HSE12s gives ordered Ba0.5Ca0.5MgAu2Sn (space group C222, no. 21) a density of states within about 0.4 eV of the Fermi level of 0.433 states/eV per atom.

OFR2 gives Cu10InSn (space group C2/m, no. 12) ((010) plane strained biaxially by -1.6%) a density of states within about 0.4 eV of the Fermi level of 0.281 states/eV per atom.

HISS gives TaPt2S3Se3 (space group Cm) a density of states within about 0.4 eV of the Fermi level of 0.318 states/eV per atom.

DFT-LDA gives ZrNbTiN3 (space group P6322) a density of states within about 0.4 eV of the Fermi level of 0.532 states/eV per atom.

AM05 predicts that δ-TiN has a density of states within about 0.4 eV of the Fermi level of 0.404 states/eV per atom.

DFT-LDA gives In5GaN5As (space group P3m1) a density of states within about 0.4 eV of the Fermi level of 0.113 states/eV per atom.

optB88-vdW gives TiTaSi (space group P4/nmm) a density of states within about 0.4 eV of the Fermi level of 0.609 states/eV per atom.

rSCAN gives W8Al3C (space group P422, no. 89) a density of states within about 0.4 eV of the Fermi level of 0.574 states/eV per atom.